Calculated properties

[PBEsol ΔSCF on r2SCAN+rVV10 geometries] Si0.5Ge0.5(100) slab with one Si-bound OH and one Ge-bound H per dimer, alternating between the two sides of the row, O atom (in C5H13AlO; bonded to C and Al, and to Si of the surface) of reacted AlMe2(OiPr) (turned into C5H14AlO2 (with OH from the slab, on Si)), surface concentration Γ = 0.82 nm⁻² (remark: its lab check passed, but had no case like this; one random arrangement of the alloy; other products may be lower): O 1s core ionization energy (relative to the vacuum level of the surface with no adsorbate, calibrated using one experimental peak) = 536.99 eV